First-principles data

Q: What does r²SCAN+rVV10 shifted to the HSE06 gap give for Tl<sub>2</sub>AcScTe<sub>4</sub> (space group P2/m, monoclinic)?
A: The n (E ∥ b, λ = 589 nm) is 3.65, the index of refraction at 589 nm along a principal axis tilted 33° from a is 3.65 and the 589 nm refractive index for polarization 15° off the c-axis is 3.82.

Task: estimate the r²SCAN shifted to the HSE06 gap result for KLa2TaO6 (space group C2/m).
Answer: 589 nm refractive index for polarization 34° off the c-axis 1.95, n (E ∥ b, λ = 589 nm) 1.96 and index of refraction at 589 nm along a principal axis tilted 18° from a 1.97

Task: estimate the r²SCAN+rVV10 shifted to the HSE06 gap result for Cd(NH<sub>3</sub>)<sub>2</sub>I<sub>2</sub> (space group C2/m, monoclinic).
Answer: index of refraction at 589 nm along a principal axis tilted 7° from a 1.87, n (E ∥ b, λ = 589 nm) 1.98 and n(589 nm) nearly ⊥ ab 1.99

Task: estimate the r²SCAN+rVV10 shifted to the HSE06 gap result for MgGaAlSe4 (space group I-4).
Answer: index of refraction at 589 nm for light polarized perpendicular to the c-axis 2.48 and n<sub>c</sub>(589 nm) 2.49

Q: What does r²SCAN+rVV10 shifted to the HSE06 gap give for MgHgSe2 (space group Pna21)?
A: The refractive index at 589 nm for light polarized along a is 2.78, the n (E ∥ b, λ = 589 nm) is 2.80 and the n<sub>c</sub>(589 nm) is 2.83.

Q: What does r²SCAN shifted to the HSE06 gap give for NaEuP<sub>4</sub>O<sub>12</sub> (space group P2<sub>1</sub>/c, monoclinic)?
A: The n (E ∥ b, λ = 589 nm) is 1.58, the refractive index at 589 nm for light polarized along a is 1.59 and the refractive index n for 589 nm light polarised normal to (001) is 1.62.

Q: What does r²SCAN+rVV10 shifted to the HSE06 gap give for Rb<sub>3</sub>ErY<sub>2</sub>S<sub>6</sub> (space group C2/m, monoclinic)?
A: The refractive index n for 589 nm light polarised normal to (001) is 2.17, the n (E ∥ b, λ = 589 nm) is 2.26 and the refractive index at 589 nm for light polarized along a is 2.26.

Q: What does r²SCAN+U+rVV10 shifted to the HSE06 gap give for MnB<sub>2</sub>I<sub>8</sub> (space group C2/m, monoclinic)?
A: The n (E ∥ b, λ = 589 nm) is 2.11, the index of refraction at 589 nm along a principal axis tilted 17° from a is 2.19 and the 589 nm refractive index for polarization 23° off the c-axis is 2.23.